First-principles data

Compound & Symmetry & Case & Functional & Remark & Result \\
\hline
monoclinic Cd2Al2SiGeO8F2 & C2 & - & PBEsol & - & hole mass (harmonic mean over directions) 3.920 m_e; shear modulus (Hill average) 52.75 GPa; Young's modulus (Hill average) 139.7 GPa; Poisson's ratio (Hill average) 0.325; longitudinal speed of sound in a polycrystal 6.266 km/s \\
carbon dioxide phase III & - & - & r2SCAN+D4 & - & hole mass (harmonic mean over directions) 2.720 m_e \\
Au2ZnO4 & I41/a & - & rev-vdW-DF2 & - & hole mass (harmonic mean over directions) 0.854 m_e \\
triclinic LiSeO4 & P-1 & - & r2SCAN & doubtful & hole mass (harmonic mean over directions) 5.393 m_e \\
monoclinic Zn4SeTe2S & Cm & uniaxial [001] strain of -0.8% & GLLB-SC & - & hole mass (harmonic mean over directions) 0.335 m_e \\
tetragonal strontium tungstate & - & under +3% shear between [001] and [100] & mBJ & doubtful & hole mass (harmonic mean over directions) 3.123 m_e \\
trigonal MgTiN2 & P3m1 & - & r2SCAN+rVV10 & doubtful & hole mass (harmonic mean over directions) 0.520 m_e \\
triclinic C14H12N2O4 & P-1 & +0.8% biaxial strain parallel to (001) & rVV10 & doubtful & hole mass (harmonic mean over directions) 4.165 m_e \\
Li2Ti7Nb6O30 & P3 & - & LAK & doubtful & hole mass (harmonic mean over directions) 2.931 m_e \\
Ga3Al2As5 & I-4m2 & - & TPSS & - & hole mass (harmonic mean over directions) 0.150 m_e \\
tetragonal Rb2CdGeSe4 & I-4 & under +4.5% shear between [100] and [001] & SOGGA11 & - & hole mass (harmonic mean over directions) 1.487 m_e \\
Au2N4TeSe & P-1 & P-1 order with 100% unlike pairs & r2SCAN+D3(BJ) & doubtful & hole mass (harmonic mean over directions) 1.911 m_e \\
TaNb2VO10 & Cm & at 8 GPa & PBEsol & - & hole mass (harmonic mean over directions) 1.779 m_e \\
orthorhombic H4Hg2N2BrCl & Pmm2 & +1.2% biaxial strain parallel to (001) & LAK & - & hole mass (harmonic mean over directions) 0.902 m_e \\
hexagonal NaCdCO3F & P-6m2 & - & PBEsol+D3(BJ) & doubtful & hole mass (harmonic mean over directions) 5.774 m_e \\
SbAlCl6 & C2/m & - & AK13 & doubtful & hole mass (harmonic mean over directions) 4.093 m_e \\
Pb7SSe4Te2 & R-3m & +1.6% uniaxial strain along [11-20], other dimensions held & PBEsol & doubtful & hole mass (harmonic mean over directions) 0.111 m_e \\
trigonal IrSeF & P3m1 & - & LDA & - & hole mass (harmonic mean over directions) 0.473 m_e \\
LiVPb2O6 & R3 & - & r2SCAN & - & hole mass (harmonic mean over directions) 1.346 m_e \\
In4Al3P5As2 & R3m & - & r2SCAN & - & hole mass (harmonic mean over directions) 0.289 m_e \\
tetragonal Sr4PbO5 & I4/mmm & - & LAK & - & hole mass (harmonic mean over directions) 0.330 m_e \\
trigonal HfSn4Se10 & P-3m1 & biaxially strained by +1% in the (0001) plane, cell otherwise fixed & r2SCAN+rVV10 & - & hole mass (harmonic mean over directions) 0.825 m_e \\
CaMgTi4O10 & Amm2 & - & r2SCAN+rVV10 & - & hole mass (harmonic mean over directions) 2.380 m_e \\
cubic calcium fluoride & - & +3% biaxial strain parallel to (110) & LDA & - & hole mass (harmonic mean over directions) 1.861 m_e; energy relative to the unstrained cell 11.30 meV/atom; mean in-plane stress, positive in tension 4.499 GPa \\